TiPtIn (P63/mmc); PET-MAD-S 1.6 (machine-learned potential) (remark: without LO-TO splitting); ω_max(Γ): 241 cm-1